First-principles data

With DFT-HSE06, we obtain for ScYPt₂ [P4/mmm] (remark: without LO-TO splitting) a top zone-centre optical mode of 256 1/cm.
Calculations on CuAl₂AsS₂ [I-4m2] with DFT-r2SCAN yield a harmonic mean of the directional hole effective masses of 0.588 m_e.
With DFT-HSE06, we obtain for Ag2P2O7 [C2/m] an atomic volume of 13.0 A^3/atom.
Calculations on MgZrPdZn [F-43m] with PET-OMat-S (machine-learned potential) yield a longitudinal sound velocity vl (polycrystalline) of 4.817 km s⁻¹, a transverse elastic wave velocity in the polycrystal of 2.459 km s⁻¹ and a Debye temperature (elastic) of 315.3 K.
With PBEsol+U, we obtain for Sr₂CdO₃ [Immm] an average electron effective mass of 0.36 m_e.
Calculations on Sr2AgAs [R-3m] with PET-OMat-S (machine-learned potential) yield a C44 of 17.99 GPa, a ν_VRH of 0.243, a longitudinal sound velocity vl (polycrystalline) of 3.229 km s⁻¹, a transverse elastic wave velocity in the polycrystal of 1.882 km s⁻¹ and a Debye temperature (elastic) of 190.4 K.
Calculations on MgSc₂Hf [P4/mmm] with DFT (LDA) (remark: without LO-TO splitting) yield a top zone-centre optical mode of 247 1/cm.
Calculations on YHfZr₂ [Cmmm] with BLYP (remark: doubtful: it includes the strain energy of another functional's geometry) yield a heat of formation of 0.17 eV per atom.
Calculations on AgMn₂GaTe₄ [I-42m] (using the AgZn₂GaTe₄ cell parameters) with DFT-PBEsol (remark: without LO-TO splitting) yield a top zone-centre optical mode of 210 1/cm.
Calculations on Pd₄Ag₃ [I4/mmm] (using the Au₄Ag₃ cell parameters) with DFT-r2SCAN yield a near-Fermi-level density of states (DOS, window half-width ≈ 0.2 eV) of 0.843 states/eV per atom.
Calculations on In3AlP2As2 [R3m] with DFT (LDA) (remark: doubtful: it includes the strain energy of another functional's geometry) yield a heat of formation of -0.27 eV per atom.
With DFT-r2SCAN, we obtain for Na₂MgSiS₄ [I-42m] an atomic volume of 20.2 A^3/atom.
With DFT-HSE06, we obtain for L21 TaNi₂Al (+1% equibiaxial strain in (001), other strain components zero) (remark: without LO-TO splitting) a top zone-centre optical mode of 296 1/cm.
With DFT-HSE06, we obtain for ordered Rb₀.₅Li₀.₅I [Cmcm] a heat of formation of -1.56 eV per atom.
Calculations on Hf3ZrO8 [P-4m2] (-2.25% biaxial strain in the (100) plane, other dimensions held) with DFT-HSE06 yield a theoretical Eg of 6.01 eV.
Calculations on KBa₂AsO₅ [Immm] with G0W0+BSE yield an exciton binding energy (lowest direct state) of 0.772 eV and a refractive index at 589 nm including excitonic effects of 1.953.
With DFT-PBEsol, we obtain for Fr₂AgAsCl₆ [Fm-3m] a C44 of 12.93 GPa, a ν_VRH of 0.327, a longitudinal sound velocity vl (polycrystalline) of 3.148 km s⁻¹, a transverse elastic wave velocity in the polycrystal of 1.596 km s⁻¹ and a Debye temperature (elastic) of 176.0 K.
Calculations on CsKNa2S2 [P4mm] with DFT-PBEsol yield a C13 of 19.24 GPa, a C33 of 34.36 GPa, a C44 of 7.88 GPa, a ν_VRH of 0.308, a longitudinal sound velocity vl (polycrystalline) of 3.675 km s⁻¹ and a transverse elastic wave velocity in the polycrystal of 1.935 km s⁻¹.
With DFT-HSE06, we obtain for Co₂PtNiAlSi [I2₁2₁2₁] (under biaxial strain of -1% in the (100) plane) a near-Fermi-level density of states (DOS, window half-width ≈ 0.4 eV) of 0.490 states/eV per atom, a strain energy per atom of 2.483 meV/atom and a direction-averaged in-plane stress σip (positive for tension) of -3.033 GPa.
With DFT-PBEsol, we obtain for L21 ScAg₂In a heat of formation of -0.36 eV per atom.
With AM05, we obtain for RhBiS [P2₁3] a theoretical Eg of 0.43 eV.
With DFT-r2SCAN, we obtain for La₂PtZn [Amm2] a theoretical Eg of 0.00 eV.
Calculations on Cu4PtAl5 [P4/mmm] with DFT-r2SCAN yield a theoretical density of 7.314 g/cc, a nearest-neighbor distance averaged over all atoms of 2.573 Å, a lattice constant a of 3.041 Å, a lattice parameter c of 14.35 Å and an average Cu-site bond length (8 nearest neighbors) of 2.574 Å.
With PET-OMAD-S (machine-learned potential), we obtain for TiAu₄ [I4/m] (+2.4% equibiaxial strain in (110), other strain components zero) a lowest zone-center optical phonon frequency (negative if imaginary) of 61.64 1/cm.